With rev-vdW-DF2//r2SCAN+rVV10, we obtain for SiMe4 adsorbed on chlorinated rutile TiO2(110), with 2.6 terminal Cl and 2.6 bridging Cl per nm² (coverage 0.87 per nm², reacted: split into SiC2H6 (on Cl and O) and C2H6 (unbound), 2 Si-C bonds opened and 1 C-C bond formed) (remark: not checked against measurements; depends on the slab's thickness; other products may be lower) a reactive adsorption energy E_ads vs. gas-phase adsorbate (more negative = stronger binding) of -1.29 eV.
Calculations on SiH3(NMe2) adsorbed on bare 4H-SiC(11-20) (coverage 0.93 per nm², reacted: split into SiC2H8N (on C and Si) and H (on Si), 1 Si-H bond opened) with ωB97M-V//r2SCAN+rVV10 (remark: the same calculation in r2SCAN+rVV10 missed its lab check; other products may be lower) yield a reactive adsorption energy E_ads vs. gas-phase adsorbate (more negative = stronger binding) of -4.61 eV.